{"compound": "baddeleyite-type HfO2", "system": "complex of Al incorporated on the Hf sublattice and Al incorporated on the Hf sublattice, charge 0, atom: O with 1 O at 1.48 Å, 1 Al at 1.86 Å and 1 Hf at 2.36 Å, 1.9 Å from the defect", "method": "HSE06 ΔSCF on r²SCAN geometries", "remark": "such values missed their lab check", "O 1s binding energy shift with respect to the corresponding site in the pristine bulk [eV]": 2.03, "O 1s core-level binding energy shift relative to the average over O sites in the perfect crystal [eV]": 2.29}
{"compound": "bare Ru(0001) surface", "system": "O atom (bonded to 3 Ru of the surface; one of 2 alike) of reacted RuO4 (split into O2Ru (on Ru) and 2 × O (on Ru)), areal coverage of 0.99 per square nanometer", "method": "RPBE ΔSCF on r²SCAN+rVV10 geometries", "remark": "not checked against measurements; other products may be lower", "BE(O 1s) + Φ(adsorbate-free surface) − BE(O 1s, O bonded to Ru in RuO4 gas) [eV]": -3.95}
{"compound": "pair of neutral Ru and Bi atoms in vacuum", "system": "pair energy minus the sum of the isolated-atom energies, lowest state found", "method": "scalar-relativistic PBE0", "remark": "not checked against measurements", "interatomic potential at 0.4 Å [eV]": 8180.6, "interatomic potential at 0.45 Å [eV]": 5719.7, "interatomic potential at 0.5 Å [eV]": 4124.5, "interatomic potential at 0.6 Å [eV]": 2301.5, "interatomic potential at 0.7 Å [eV]": 1336.0, "interatomic potential at 0.8 Å [eV]": 792.6}
{"compound": "amorphous In-Ga-Zn oxide (In:Ga:Zn = 3:1:2)", "system": "O atom (bonded to 2 In and 1 Ga at 1.84 to 2.16 Å), defect-free, quenched sample 4", "method": "r2SCAN meta-GGA", "remark": "such values missed their lab check; a learned potential made the glass", "C_Q (e²qQ/h) of ¹⁷O [MHz]": 6.13, "electric-field-gradient (EFG) asymmetry η": 0.38}
{"compound": "silanol-terminated SiO2(101) in the α-cristobalite structure, αOH = 4.9 OH/nm² (single silanols only)", "system": "reaction O-MoCl2(OH)2* + H2O → O-MoCl(OH)3* + HCl (co-reactant's ligand exchange; following O-H* + MoCl5 → O-MoCl4* + HCl and then O-MoCl4* + H2O → O-MoCl3(OH)* + HCl and then O-MoCl3(OH)* + H2O → O-MoCl2(OH)2* + HCl; the grafted Mo is bonded to one O of the surface), 1.63 nm² surface cell", "method": "transition-state theory on ωB97M-V//r²SCAN+rVV10 with a CCSD(T) cluster correction", "remark": "r2SCAN+rVV10 missed its lab check on barriers; a lower path may exist; other bonds change too; the products lie above the transition state", "common logarithm of the barrier-crossing frequency per free site, in s⁻¹, from the gas at 1 Torr and 100 °C": 0.2, "common logarithm of the barrier-crossing frequency per free site, in s⁻¹, from the gas at 1 Torr and 200 °C": 0.4, "common logarithm of the barrier-crossing frequency per free site, in s⁻¹, from the gas at 1 Torr and 300 °C": 0.5, "common logarithm of the barrier-crossing frequency per free site, in s⁻¹, from the gas at 1 Torr and 400 °C": 0.7, "log10 of the rate coefficient in s⁻¹ for crossing the barrier out of the adsorbed state at 100 °C": 1.5, "log10 of the rate coefficient in s⁻¹ for crossing the barrier out of the adsorbed state at 200 °C": 3.8}
{"compound": "Co", "space_group": "P63/mmc, #194", "system": "free-standing wire, 0.85 nm across and running along [0001],, 22-atom repeat unit", "method": "r²SCAN on rescaled PBEsol geometries", "remark": "not checked against measurements", "formation energy per atom relative to the parent bulk crystal at 0 K [eV/atom]": 0.814, "energy relative to bulk, normalised to the nominal surface area (T = 0 K) [J/m²]": 2.65}
{"compound": "Ti(NH2)Cl3* → Ti(NH)Cl3* + H* on N/Ti-terminated TiN(100)", "method": "RPBE//rev-vdW-DF2", "remark": "this method puts whole depositions too far uphill", "reaction energy with each species adsorbed separately [eV]": 0.81}
{"compound": "pair of neutral Al and Ir atoms in vacuum", "system": "lowest-energy electronic solution found, head-on encounter, energy as ECM", "method": "scalar-relativistic PBE0", "remark": "not checked against measurements; lacks spin-orbit coupling, which matters here", "r_min at 1 eV [Å]": 1.701, "r_min at 3 eV [Å]": 1.636, "r_min at 10 eV [Å]": 1.482, "r_min at 30 eV [Å]": 1.277, "r_min at 100 eV [Å]": 1.025}